First-principles data

compound, symmetry, theory, remark, formation energy from the elements [eV atom⁻¹]
CeF₈K₂Lu, "P4/mmm, tetragonal", SevenNet-0 (machine-learned potential), -, -3.63
Fe₃NiZr₂, "R3̄m, rhombohedral", rVV10, not the ground state, -0.30
Cl₆TlW, "F4̄3m, cubic", PET-MAD-S 1.6 (machine-learned potential), -, -1.10
In₂P₄Pb₃Zn₂, "P3̄m1, trigonal", DFT (PBEsol), -, -0.06
Al₄NiRhRu₂, "P4mm, tetragonal", r²SCAN+rVV10, -, -0.83
Ca2MnO4, I4/mmm, hybrid DFT (HSE06), not the ground state, -2.51
LiMnBiO, Pmma, DFT (r2SCAN), -, -1.17
Au₂BiIn₂Ni₂Sb, "Pm, monoclinic", DFT (r2SCAN), -, -0.13
CoW₃, "Fm3̄m, cubic", DFT (PBEsol), -, 0.25
La2PdGa3, Fmmm, DFT (r2SCAN), -, -0.83
LiPd2Sb, Fm-3m, RPA@r²SCAN, -, -0.64
Ga₂PdSc₂, "Amm2, orthorhombic", DFT (r2SCAN), -, -0.77